V2PTe2 (space group #166) / r2SCAN+rVV10 / formation energy -0.60 eV/atom
NiGa16TiSn6O40 (space group #1) / r2SCANh / formation energy -1.95 eV/atom